DFT results

Crystal, System, Method, Closest approach of the molecule's Cl to any surface W atom [angstrom], Closest approach of the molecule's Mo to any surface W atom [angstrom], Precursor Mo height relative to the top of the undisturbed layer (highest heavy atom) [angstrom], net Bader charge of the adsorbed molecule [e]
clean (110) surface of tungsten, "MoCl5 adsorbed on a full inhibitor layer of butanethiol (bound by BuSH → C4H9* + S* + ½ H2; 2.7 per nm²), less one molecule per cell,, lateral cell area: 1.48 nm²", r2SCAN+rVV10, 2.47, 2.60, -2.2, -1.80